r2SCAN on HSE06 geometries gives the zirconium–silicon complex (ZrAl–SiAl) in AlN (charge 0, spin 1, about C1 symmetry, nucleus: Al with 4 N at 1.83 to 1.90 Å, 3.21 Å from the atom with the most spin) a quadrupole coupling eQVzz/h of ²⁷Al of -3.93 MHz and a net spin on the atom (in its Voronoi cell) of 0.016 electrons.